DFT results

a free-standing (210) film of 4 cation layers cut from brookite (Pbca) TiO2, indexed on a 9.2 × 5.4 × 5.1 Å cell, bare by one-shot HSE06 on r2SCAN+rVV10 orbitals and geometries (remark: not checked against measurements) → surface energy (mean of both faces) 0.8 J/m²
free-standing (011) slab of polar orthorhombic (Pca21) ZrO2 with 8 cation layers, P_s along c, 2 × (OH⁻ on the + face, H⁺ on the − face) adsorbed per cell of area 38 Å² by LDA on r2SCAN+rVV10 geometries (remark: not checked against measurements; includes the effect of the field from its faces' net charge) → excess energy per surface area (mean of both faces, relative to the crystal and free H2O at 0 K) 0.922 J/m², energy relative to the bulk monoclinic (P21/c) phase and free H2O at 0 K 312.3 meV per cation
the gas-phase dissociative electron attachment e⁻ + 4-ClC6H4NH2 → C6H6N⁻ (SMILES Nc1cc[c]cc1) + Cl, parent molecule: 4-chloroaniline by ωB97M-V//ωB97X-D3(BJ) (remark: not checked against measurements) → thermochemical threshold energy at 0 K 3.22 eV
cleavage of the TiCl–I bond in gas-phase TiClI by CCSD(T)//ωB97X-D3(BJ) (remark: not checked against measurements) → bond dissociation energy at 0 K 3.69 eV
fcc Ir(111) with 3.9 × 10¹⁴ O atoms/cm², randomly deposited and annealed, arithmetic mean, n = 2 samples, simulation cell 102 Å² in area by DFT (r2SCAN) → mean Ir-O bond length between added atoms and the substrate 2.05 Å
gas-phase reaction HfBr4 → HfBr3 + Br by r2SCAN-D4//PBE0-D3(BJ) (remark: not checked against measurements) → bond dissociation enthalpy at 298 K 435.8 kJ/mol
interstitial H in a stack of amorphous HfO2 between TiN(001) electrodes with 5.2 extra O per nm², separation of 2.4 Å from the electrode's top atomic plane facing interface 1, areal concentration 8.6×10¹³ cm⁻² by hybrid DFT (HSE06) (remark: one site in one model) → number of Bader electrons that the electrode gains from the defect 0.32, Bader charge of the H atom 0.59 e
wet chemical oxidation of the Ga-P bond in GaP (cluster model GaCl2(H2O)-PH2) by aqueous H2O2, 3 additional explicit water molecules, 1 M etchant, stepwise oxidation by ωB97M-V/C-PCM//B3LYP-D4 (remark: this method missed its lab check; in ωB97M-V/SMD it lies below a neighboring minimum, so is no barrier from that side; includes the metal's uptake of water; the metal may hold too few waters) → Gibbs energy of the second transition state relative to the separated reactants (H transfer, 25 °C) -325.4 kJ/mol